With DFT (PBE), we obtain for a neutral missing Al atom in AlAg₃ intermetallic (Pm3̄m, cubic) (Al-rich limit, 32-atom supercell) (remark: doubtful) a defect formation energy of 0.65 eV.
Calculations on the (112̄0) surface of lanthanum iridium silver antimonide (La₂IrAgSb₂) (R3m, rhombohedral) (film thickness 7.1 Å) with DFT (PBE) yield an ionization potential of 3.62 eV.